Task: estimate the DFT (r2SCAN) result for a Si vacancy with added 3 H near the interface of SiO2 on the polar faces of 4H-SiC (in the 4H-SiC, 0.7 Å away from interface 1 with SiO2, Si face (0001)) (remark: one site in one model; a metastable level in HSE06; the passivant doesn't stay bonded at the defect; the defect moves or rebonds away from this site; includes a wider rearrangement of the stack; its rebonding leaves an atom further out short of a bond; its depth differs with its charge; the same calculation in HSE06 missed its lab check).
Answer: position of the +4/+3 charge transition level relative to the valence-band maximum of 4H-SiC 0.81 eV

Task: estimate the binary-encounter-Bethe (BEB) theory on G0W0 levels//ωB97X-D3(BJ) result for gaseous Ni(NH2)2 (name: diamidonickel) (remark: not checked against measurements).
Answer: electron-impact total ionization cross section (TICS) at 70 eV 9.65 Å², electron-impact total ionization cross section (TICS) at 100 eV 9.73 Å², electron-impact total ionization cross section (TICS) at 200 eV 8.41 Å², electron-impact total ionization cross section (TICS) at 500 eV 5.44 Å² and electron-impact total ionization cross section (TICS) at 1000 eV 3.47 Å²

Task: estimate the ωB97M-V/SMD//B3LYP-D4 with no outer waters result for [Zr(C6H5O7)(H2O)5]⁺(aq) (square antiprismatic, singlet, ligand bound by 1 alcohol O and 2 carboxyl O, protonated at carboxyl O; ligand, in any protonation state: citrate).
Answer: HOMO energy -9.853 eV, E(LUMO) (may correspond to a diffuse state) 0.464 eV, ΔE_solv (continuum model) -524.5 kJ/mol and dipole moment μ about the centre of mass 28.20 D

Task: estimate the r2SCAN+rVV10 result for a short-circuited VN(111)/Al0.86Sc0.14N(0001)/VN(111) capacitor with a wurtzite film and V-terminated electrodes (8-cation-layer film, minority cations ordered in zigzag chains, rocksalt VN electrodes strained to the film lattice, monodomain with sharp interfaces, at the contact where P points toward the electrode) (remark: not checked against measurements).
Answer: surface density of contacts between the film's N and the electrode's V 1.6 per nm², shortest N(film)–V(electrode) distance 2.56 Å, mean interfacial bond length between film N and electrode V 2.56 Å, surface density of contacts between the film's Al and the electrode's V 23.0 per nm², shortest Al(film)–V(electrode) distance 2.66 Å and mean interfacial bond length between film Al and electrode V 2.91 Å